Computed values

dried amorphous SiO$_2$ surface exposing strained Si sites (free OH density 1.4 nm⁻²), reaction [C6H5N]H* + MoO2Cl2 → [C6H5N]MoO2Cl* + HCl at a full inhibitor layer of aniline (bound by aniline → C6H6N* + H*; 1.4 per nm²), 1.45 nm² surface unit cell / r2SCAN+rVV10 (remark: not checked against measurements; one patch of a glass that a learned potential made; the slab has a lower form) / transition-state energy relative to the separated reactants: 0.49 eV / activation barrier from the adsorbed state: 1.28 eV / ΔE$_{rxn}$ (separated reactants → adsorbed products): -0.03 eV / overall reaction energy, separated reactants to separated products: 0.35 eV